amorphous Ti48W12N40, melt-quenched
functional: GGA-PBEsol
remark: a learned potential made the glass
separation of the closest pair of W atoms: 2.49 angstrom
minimum W–N interatomic distance: 1.92 angstrom
minimum W–Ti interatomic distance: 2.49 angstrom
separation of the closest pair of N atoms: 2.42 angstrom
minimum N–Ti interatomic distance: 1.89 angstrom
separation of the closest pair of Ti atoms: 2.46 angstrom